Simulation summary

* hydroxylated β-Ga2O3(010), with 5.8 terminal OH and 5.8 bridging OH per nm², O atom (in ClMoO2; bonded to Mo) of the adsorbed product of the step O-H* + MoO2Cl2 → O-MoO2Cl* + HCl, coverage 0.73 per nm²: r2SCAN on r2SCAN+rVV10 geometries (remark: the product may have lower forms) Bader charge on O in the ground state -0.77 e, Bader atomic charge q(O) in the core-hole final state, hole charge counted -0.52 e, core-hole-induced increase in the adsorbate's Bader electron count (overestimates CT) 0.39